[r²SCAN] WC in P-6m2, N bound to the W vacancy, N with 5 W and 1 C neighbors, host C shifted to off-lattice positions (remark: rough, from a coarse k-mesh): relaxation volume = -1.2 Å3
[r²SCAN] monoclinic ZrO2 in P2_1/c, gallium at the zirconium position, N↑ − N↓ equivalent to 1 μB at q = 0 and 0 μB at q = -1 (remark: the same atoms are lower as another defect): offset ΔQ of the potential energy curve minima for charge states 0 and -1 = 2.38 amu^½ Å, largest single-atom relaxation between charge states 0 and -1 = 0.17 angstrom
[r²SCAN+rVV10] 1L CuBiP2Se6 (CuInP2S6 prototype), upward dipole, relaxed starting from a polar structure (remark: not checked against measurements; another form is lower than the polar one): shortest Bi–Se bond length for 6-coordinate Bi = 2.90 angstrom, distance from 6-coordinate Bi to its farthest Se neighbor = 3.01 angstrom, Cu–Se bond length at 3-coordinated Cu = 2.35 angstrom
[r²SCAN] GaN in P6_3mc, brittle cleavage on a (10-10) plane containing an interstitial copper layer, wurtzite, 1.51 Cu atoms/nm² (1 per 4 primitive surface cells), charge-neutral supercell, cleaved across an interlayer spacing of 1.84 Å, both faces terminated by Ga and N (remark: on a k-mesh that may miss the band edges): computed Eg with the two halves rigidly pulled apart by 0.25 Å = 0.00 eV, computed Eg with the two halves rigidly pulled apart by 0.45 Å = 0.00 eV, computed Eg with the two halves rigidly pulled apart by 0.65 Å = 0.00 eV, computed Eg with the two halves rigidly pulled apart by 0.9 Å = 0.00 eV, computed Eg with the two halves rigidly pulled apart by 1.4 Å = 0.00 eV, computed Eg with the two halves rigidly pulled apart by 2.2 Å = 0.00 eV
[HSE] wurtzite AlN in P63mc, Ge on Al's site next to Si on Al's site, charge +1, spin 1/2, about Cs symmetry (remark: this charge is never the stable one): N↑ − N↓ summed over all Al atoms = 0.10 electrons, N↑ − N↓ summed over all Ge atoms = 0.32 electrons, N↑ − N↓ summed over all N atoms = 0.56 electrons, N↑ − N↓ summed over all Si atoms = 0.02 electrons
[r²SCAN ΔSCF on r²SCAN+rVV10 geometries] α-cristobalite SiO2(101) surface with 2.4 OSi(CH3)3 and 2.4 OH groups per nm², Si atom (bonded to 2 H, and to O of the surface) of intact adsorbed SiH2, at a coverage of 0.61/nm² (remark: not checked against measurements; one of several forms of this termination; at best metastable, as a reacted form is lower): Si 2p3/2 core-level shift with respect to Si bound to 2 H atoms in gaseous SiH2 = -3.22 eV, ΔBE_initial(Si 2p3/2) vs. Si bonded to 2 H in SiH2(g) = -1.48 eV, Si 2p3/2 final-state shift (screening part only) vs. Si bonded to 2 H in SiH2(g) = -1.74 eV
[r²SCAN+rVV10//rev-vdW-DF2] HCOOH(ads) → CHOH(ads) + O(ads) on acetylacetonate-covered Mo(110) (2.3 ligands/nm²), 1.75 nm² cell, acac: acetylacetonate (remark: the same calculation in rev-vdW-DF2 missed its lab check on clean surfaces' barriers; the layer has a lower arrangement that the search missed; the clean surface's cell may differ in width): ΔETS relative to the clean surface (gas-phase reference for both) = 0.34 eV
[r²SCAN] NiSi in Pnma, As_Si + H_i defect complex, MnP prototype, 96-site supercell, pair distance 3.77 Å, 1 common host neighbour, H coordinated by 3 Ni and 2 Si (remark: not checked against measurements): Eb (positive if bound) = -0.003 eV
[HSE06-D3(BJ)//r²SCAN+rVV10 with a ωB97M-V cluster correction] (111)-oriented germanium in which every top surface atom carries one H atom, etch step (*Ge)GeH2(OH) → *GeH + GeH(OH)(g) (GeH(OH) leaving), in-plane cell area of 1.25 nm² (remark: r2SCAN+rVV10 missed its lab check on barriers): reaction barrier height = 1.90 eV, max(E_later − E_earlier) over all pairs of states on the reaction pathway, desorption included = 1.90 eV
[r²SCAN molecular dynamics] GaSb in F-43m, Ga primary knock-on atom (PKA), primary knock-on atom with 4 bonds to Sb, initial kinetic energy 7.57 eV, directed along [0.27 -0.77 1], 48° from head-on with a bonded neighbor, aimed 1.1 Å wide of the Ga atom 4.2 Å ahead, one 144-atom simulation at 0 K: displacement of the primary knock-on atom from its lattice site at 59.82 fs = 2.18 angstrom, displacement of the primary knock-on atom from its lattice site at 88.35 fs = 2.92 angstrom, displacement of the primary knock-on atom from its lattice site at 135.44 fs = 3.70 angstrom, displacement of the primary knock-on atom from its lattice site at 195.44 fs = 4.20 angstrom, displacement of the primary knock-on atom from its lattice site at 292.94 fs = 4.94 angstrom, displacement of the primary knock-on atom from its lattice site at 435.44 fs = 5.36 angstrom
[RPBE//r²SCAN+rVV10] fluorinated β-Ga2O3(010) with 11.6 F/nm², reaction Ga* + en(g) → Ga(en)* (en = ethylenediamine) at a top Ga atom (originally bonded to 3 F and 2 O), cell area 1.37 nm² (remark: not checked against measurements; the surface is metastable, as it has a lower form): energy of reaction for ligand uptake = -1.74 eV
[HISS + one-dimensional multiphonon theory with HSE06 coupling] monoclinic HfO2 in P2_1/c, barium at the hafnium position paired with fluorine at the oxygen position, oxygen site having 3 hafnium neighbours, mean distance 2.08 Å, excess of spin-up over spin-down worth 0 μB at charge +1 and 1 μB at charge 0 (remark: a lower electronic state was found; one charge is never the lowest (negative U); the carrier changes its orbital on the way; the host also self-traps holes; such values missed their lab check badly, and real capture can be far faster): hole-capture cross section of the 0 charge state at 300 K, direct multiphonon process = 1.9e-17 cm²
[one-shot HSE06 on r²SCAN+rVV10 orbitals and geometries] unsupported 6-cation-layer (111) slab cleaved from ferroelectric o-ZrO2 (Pca21), polar axis c, with 1 × (OH⁻ added on the positive face and H⁺ added on the negative face), doped with 1 Al for Zr and 1 interstitial H per 46 Å² cell, dopants in the outermost cation layer at the polarization's positive face (remark: not checked against measurements; sensitive to the arrangement of H; the k-mesh can miss a band edge): ionization potential of the positively poled surface = 7.77 eV, ionisation energy at the polarisation's negative face = 7.05 eV, electron affinity χ of the positively poled surface = 2.28 eV, Eea (negatively polarised face) = 1.57 eV, computed energy band gap (counting any surface states) = 5.48 eV
[ωB97X-D3(BJ)] gas-phase silyl group transfer between BBr3 and SiH4 producing BBr2SiH3 and HBr: 298 K reaction entropy at 1 bar = 23.9 J/(mol K)
[HSE06 on r²SCAN+rVV10 geometries] cation-codoped polar orthorhombic ZrO2 containing Al (3.12% of cation sites) and V (3.12% of cation sites), fully relaxed, one Zr30AlVO64 SQS, lowest unconstrained polarization switching pathway found for 32 f.u.: computed energy band gap (at the transition state) = 3.56 eV
[TASK on r²SCAN geometries] GaN (space group P63mc) doped with 2.7×10²¹ cm⁻³ In (6.25% of the Ga sublattice), periodic charge-neutral doping, pristine r2SCAN lattice constants, SOC not included (remark: not checked against measurements): free-carrier-to-dopant ratio n_free/N_dop (carriers in host bands) = 0.00